First-principles data

- Al in place of Ti at the (101) twin boundary in C54-phase TiSi₂, 1.24 solute atoms per nm², with a the shortest axis and c the longest: PBEsol (remark: not checked against measurements) segregation energy relative to the equivalent site in bulk TiSi₂ (negative if bound), most stable site -0.21 eV